{"formula": "otherwise clean InN(11-20)", "case": "reaction H2O(g) + CH3* → OH* + CH4(g) (exchange with a surface group; the molecule's H atom bonds to the surface group's C atom, and the rest of the molecule stays on the surface) at a surface In atom, a neighbouring N bears H, 1.40 nm² cell", "xc": "r2SCAN+rVV10", "H-C distance at the transition state (a bond that the reaction forms) [Å]": 1.34, "O-H distance at the transition state (a bond that the reaction breaks) [Å]": 1.35, "In-C distance at the transition state (a bond that the reaction breaks) [Å]": 2.37, "lower bound on the transition state's imaginary frequency [cm-1]": 1192}
{"formula": "SiO2(101) (α-cristobalite, 4.9 single silanols/nm²)", "case": "reaction Ge-O-H* + GaMe3 → Ge-O-GaMe2* + CH4 (next cycle's ligand exchange; following O-H* + GeCl4 → O-GeCl3* + HCl and then O-GeCl3* + H2O → O-GeCl2(OH)* + HCl and then O-GeCl2(OH)* + H2O → O-GeCl(OH)2* + HCl and then O-GeCl(OH)2* + H2O → O-Ge(OH)3* + HCl; the grafted Ge is bonded to one O of the surface), A_cell = 1.63 nm²", "xc": "r2SCAN+rVV10", "H-C distance at the transition state (a bond that the reaction forms) [Å]": 1.44, "Ga-O distance at the transition state (a bond that the reaction forms) [Å]": 2.09, "O-H distance at the transition state (a bond that the reaction breaks) [Å]": 1.22, "Ga-C distance at the transition state (a bond that the reaction breaks) [Å]": 2.15, "lower bound on the transition state's imaginary frequency [cm-1]": 1166}
{"formula": "hydroxylated α-Al2O3(0001), with 15.3 bridging OH per nm²", "case": "reaction O-H* + O-Al(iBu)2* → (O)2Al(iBu)* + isobutane (later ligand exchange; following O-H* + Al(iBu)3 → O-Al(iBu)2* + isobutane; the grafted Al is bonded to one O and one OH of the surface), 1.37 nm² cell", "xc": "r2SCAN+rVV10", "H-C distance at the transition state (a bond that the reaction forms) [Å]": 1.28, "O-H distance at the transition state (a bond that the reaction breaks) [Å]": 1.38, "Al-C distance at the transition state (a bond that the reaction breaks) [Å]": 2.23, "lower bound on the transition state's imaginary frequency [cm-1]": 790}
{"formula": "non-crystalline Ta2O5 with 4.7 surface OH per nm²", "case": "reaction O-H* + O-AlMe(OiPr)* → (O)2Al(OiPr)* + CH4 (later ligand exchange; following O-H* + AlMe2(OiPr) → O-AlMe(OiPr)* + CH4; the grafted Al is bonded to one O and one OH of the surface), in-plane supercell area 1.27 nm²", "xc": "r2SCAN+rVV10", "remark": "one patch of a glass that a learned potential made", "H-C distance at the transition state (a bond that the reaction forms) [Å]": 1.45, "Al-O distance at the transition state (a bond that the reaction forms) [Å]": 1.88, "O-H distance at the transition state (a bond that the reaction breaks) [Å]": 1.22, "Al-C distance at the transition state (a bond that the reaction breaks) [Å]": 2.10, "lower bound on the transition state's imaginary frequency [cm-1]": 1081}